ZrO₂(001) (monoclinic, clean surface), etch step HCl(g) → Cl (on 2 Zr) + H (on 1 O), with the surface's O-Zr formed (HCl splitting its H-Cl bond, starting over Zr and O), simulation box with 1.07 nm² in-plane area by rev-vdW-DF2//r²SCAN+rVV10 (remark: not checked against measurements; other bonds change too; the surface is metastable, as it has a lower form) → energy of the same dissociation relative to the separated reactants, product in its lowest-energy structure found even if bonded otherwise than in the equation -2.41 eV
anatase TiO₂(001) without adsorbates, etch step *TiF2 + HF(g) → *TiF2-F + H (on 1 F) (HF splitting its H-F bond; once the site has reacted with 2 HF), periodic surface cell, 1.28 nm² in area by RPBE//r²SCAN+rVV10 (remark: not checked against measurements; an adsorbed atom ends beneath the surface; other bonds change too; the surface is metastable, as it has a lower form) → energy of reaction ΔEr for the same dissociation to the most energetically favorable product found (referenced to separated reactants, bonding not necessarily as written) -0.12 eV